Calculated properties

1. aqueous reaction Si(OH)₃-NH₂ + F⁻ (Si–N cleavage, SiN_x cluster model), no further explicit waters, etchant at 1 mol/L, associative path: DLPNO-CCSD(T)/CBS//B3LYP-D4 plus ωB97M-V/SMD solvation (remark: this method missed its lab check; with so few waters the separated reactants lie too high, so the etchant seems too reactive) Gibbs free energy of the reactant complex relative to the separated reactants at 25 °C -33.7 kJ mol⁻¹, free energy of the Si–F bond-forming transition state TS1 relative to the isolated reactants at 25 °C 23.2 kJ mol⁻¹, Gibbs free energy change for forming the intermediate adduct from the separated reactants at 25 °C -26.3 kJ mol⁻¹, free energy of the product complex with respect to the isolated reactants at 25 °C -79.0 kJ mol⁻¹